Computed values

Q: What does DD-PBE0 give for BaMg2P2 [No. 139]?
A: The calculated band gap Eg is 1.25 eV.

Q: What does r²SCAN give for Mn6SSe2Te3 [No. 6] (remark: not the ground state)?
A: The calculated band gap Eg is 0.55 eV.

Q: What does PBE0+SOC give for MgIn2SnAs4 [No. 121] (under 1 GPa)?
A: The calculated band gap Eg is 1.44 eV.

Task: estimate the HSE result for GePtS2Se2 [No. 44].
Answer: calculated band gap Eg 1.14 eV